DFT-PBE predicts that 2H-LiNbS2 has a density of 4.27 g/cm³ and a cohesive energy of 5.02 eV/atom. r2SCAN+rVV10 predicts that rhombohedral TlLaS2 (space group R-3m, no. 166) has a density of 5.86 g/cm³, an energy above competing phases of 8 meV/atom and a cohesive energy of 4.92 eV/atom. DFT (r2SCAN) gives Cs2KOsO6 (space group Pmn21) a density of 5.25 g/cm³ and a cohesive energy of 4.18 eV/atom. DFT (r2SCAN) gives orthorhombic ScFeB4 (space group Pbam, no. 55) a density of 4.66 g/cm³, an energy above competing phases of -21 meV/atom, a cohesive energy of 6.20 eV/atom and a states at Fermi level of 0.25 per eV per atom.